Computed values

With r²SCAN, we obtain for molybdenum (remark: not checked against measurements) an electron-phonon mass enhancement parameter λ of 0.419, an electron–phonon transport coupling parameter of 0.389 and an ω_log of 23.0 meV. Experimentally, it has an electron–phonon coupling constant of 0.41 (bcc, by McMillan's formula, from McMillan equation with mu* = 0.13).
With r²SCAN, we obtain for Sr-substituted polar orthorhombic HfO2 with Sr on 3.12% of cation sites and 1.56% of the O sites vacant to compensate it ((001) film at -3% biaxial strain, one quasi-random Hf31SrO63 cell) (remark: not checked against measurements) an average low-frequency dielectric constant at constant strain of 19.6, a κ along the surface normal of the film (static, fixed strain) of 21.6, a mean optical dielectric constant of 4.69, an εa at fixed strain (static, long axis) of 17.5, a static dielectric constant along b at fixed strain of 19.9 and a static dielectric constant along the polar c axis at fixed strain of 21.6.
With rev-vdW-DF2//r²SCAN+rVV10, we obtain for the reaction Ru(EtCp)(dmpd) → Ru(EtCp)* + dmpd* (Ru(EtCp)(dmpd) = (2,4-dimethylpentadienyl)(ethylcyclopentadienyl)ruthenium) on bare (100) face of TiN (1.16 nm² cell) (remark: r2SCAN+rVV10 missed its lab check on barriers; a higher saddle may lie on the way; crowded by its periodic images) an activation barrier from the adsorbed state of 1.33 eV and an ETS relative to the separated reactants of 0.37 eV.
Calculations on the reaction Cu(cyclo[CH2CH2CHCHCH2CHCHCH])* → Cu* + cyclo[CH2CH2CHCHCH2CHCHCH]* on Al-terminated θ-CuAl2(001) with RPBE//rev-vdW-DF2 (remark: this method puts whole depositions too far uphill; the surface itself rearranges) yield a ΔrE for separately adsorbed species of 0.18 eV.
Calculations on a C atom (in C2H3O; bonded to O and C, and to O of the surface) of reacted acetic acid (split into C2H3O (on Ir and O) and OH (on Ir)) on (111) surface of iridium with 25% of its fcc hollows occupied by oxygen in a 2×2 superstructure (coverage 0.98 per nm²) with RPBE ΔSCF on r²SCAN+rVV10 geometries (remark: not checked against measurements; other products may be lower) yield an EB(C 1s) + Φ(adsorbate-free surface) − EB(C 1s, C bonded to 2 O and C in AcOH gas) of -2.61 eV.
Calculations on Nb on Al's site in L12 Al3Sc in Pm-3m with RPBE (remark: not checked against measurements) yield a minimum principal component of the elastic dipole tensor (positive = expansive) of 2.3 eV, a middle principal value of the elastic dipole tensor Pij (positive = expands the crystal) of 2.3 eV and a largest principal value of the elastic dipole tensor (positive for lattice expansion) of 7.1 eV.
Calculations on an In atom (bonded to 6 O; 3.93 Å from the defect) at an O vacancy holding two H (charge 0; as two H on metals; the missing O was bonded to 2 In and 2 Ga; nearest metals Ga at 1.8 Å, In at 2.1 Å, Ga at 2.4 Å, In at 2.5 Å and In at 3.6 Å) in amorphous InGaZnO4 (cooled at 270 K/ps) with r²SCAN (remark: such values missed their lab check, which had only other elements; a learned potential made the glass) yield a ¹¹⁵In quadrupolar coupling constant C_Q of 246 MHz and an asymmetry parameter η of the electric field gradient tensor of 0.43.
Calculations on C_i at the Σ3 (111)[1-10] STGB in CsCl-type NiAl (1.76 solute atoms per nm²) with r²SCAN (remark: not checked against measurements) yield a segregation energy from the same sort of site in bulk NiAl (negative if bound) at the most stable site of -1.32 eV.